Simulation summary

compound	symmetry	method	volume [Å³ per atom]
Rb₂LiBi	Cmcm, No. 63	r²SCAN+rVV10	40.5
Gd2Cu2In	P4/mbm	r2SCAN meta-GGA	21.6